Formula & Symmetry & System & Theory & Result \\
\hline
scheelite-type hafnium orthosilicate & - & (110) plane strained biaxially by -1.2% & HSE06+BSE & binding energy of the lowest direct exciton 0.873 eV; energy of the lowest bright exciton 5.979 eV; refractive index at 589 nm with excitons 2.052 \\
LiYS2 & P-3m1 & - & HSE06+BSE & binding energy of the lowest direct exciton 0.362 eV; refractive index at 589 nm with excitons 2.686 \\